PBEsol ΔSCF on r2SCAN+rVV10 geometries gives an N atom (in a molecule with no bond to the surface; bonded to 2 C and Si; one of 2 alike) of intact adsorbed SiMe2(NMe2)2 on amorphous Si3N4 slab terminated by NH2 (4.3 nm⁻²) and NH (4.3 nm⁻²) (at a coverage of 0.86/nm²) (remark: its lab check passed, but had no case like this; one small patch, and a learned potential made the glass; the surface is metastable, as it has a lower form) a N 1s core-level binding energy (CLBE, from the surface's pre-adsorption vacuum level, aligned to one measured peak) of 403.15 eV and an E_B(N 1s) − E_B(substrate N 1s) of 1.99 eV.